[MACE-MPA-0+D3(BJ) (machine-learned potential)] HfSnPt2Se8 [P2/m], +2.4% uniaxial strain along [100], other dimensions held: elastic strain energy = 4.413 meV atom⁻¹, tension-positive uniaxial stress = 2.499 GPa
[PBEsol] ordered CuIn₀.₅Ga₀.₅SeS [Fmm2, No. 42], -2.25% uniaxial deformation along [010]: elastic strain energy = 3.196 meV atom⁻¹, tension-positive uniaxial stress = -2.156 GPa
[LDA] CdSbO₂F [P2₁/m, No. 11], (100) in-plane biaxial strain of +1%, no out-of-plane cell relaxation: elastic strain energy = 1.940 meV atom⁻¹, mean in-plane stress σ∥ (positive = tensile) = 2.010 GPa
[TM] In4Al2AsSb5 [P3m1], +1% biaxial strain in the (0001) plane: elastic strain energy = 2.065 meV atom⁻¹, mean in-plane stress σ∥ (positive = tensile) = 1.019 GPa
[LDA] Cs₂GeF₂Cl₄ [I4/mmm, No. 139], +3% biaxial strain parallel to (001): elastic strain energy = 3.064 meV atom⁻¹, mean in-plane stress σ∥ (positive = tensile) = 0.581 GPa
[PET-OMat-S (machine-learned potential)] HgGa₂S₂Se₂ [C2, No. 5], shear strain of +3% between the [100] and [010] directions: elastic strain energy = 1.992 meV atom⁻¹, τ_shear = 0.820 GPa
[GAM] CsO (cesium peroxide) [Cmce, No. 64], +1.5% uniaxial deformation along [010]: elastic strain energy = 0.437 meV atom⁻¹, tension-positive uniaxial stress = 0.414 GPa
[SOGGA] chalcopyrite CuInS2 [I-42d], +2% biaxial strain in the (001) plane: elastic strain energy = 3.380 meV atom⁻¹, mean in-plane stress σ∥ (positive = tensile) = 1.357 GPa
[r2SCAN] GaAl3SbAs3 [R3m], -3.6% uniaxial strain along [1-100], other dimensions held: elastic strain energy = 13.71 meV atom⁻¹, tension-positive uniaxial stress = -5.124 GPa
[r2SCAN] RbNaMgO₂ [C2/c, No. 15], -1.5% biaxial strain parallel to (001): elastic strain energy = 2.323 meV atom⁻¹, mean in-plane stress σ∥ (positive = tensile) = -1.593 GPa
[MACE-MPA-0 (machine-learned potential)] ZnS (zinc sulfide) [P3m1, No. 156], (112̄0) in-plane biaxial strain of +2%, no out-of-plane cell relaxation: elastic strain energy = 7.909 meV atom⁻¹, mean in-plane stress σ∥ (positive = tensile) = 2.997 GPa
[PBEsol] Sr₂Mg₃O₅ [Immm, No. 71], -0.8% uniaxial deformation along [001]: elastic strain energy = 0.507 meV atom⁻¹, tension-positive uniaxial stress = -1.599 GPa